DFT results

Ca2AuB in R3m (on the lattice of Ca2IrB) was studied in rSCAN, where its electronic density of states near the Fermi level (within about 0.2 eV) equals 0.694 states/eV per atom.